First-principles data

Calculations on the band of the O-H stretch of OH bonded to Zr (the 3rd highest in wavenumber of 3 such; one mode per cell) at the reacting site before the step Zr-O-H* + HfCl4 → Zr-O-HfCl3* + HCl (earlier: ZrCl4 binds at O-H and loses Cl as HCl, then H2O replaces the grafted group's Cl with OH, releasing HCl (three times)) on hydroxylated α-cristobalite SiO₂(101) (single silanols, 4.9 OH/nm²) (1.6 nm² surface cell) with DFT-PBEsol yield a mean length of the stretching bonds of 0.973 Å.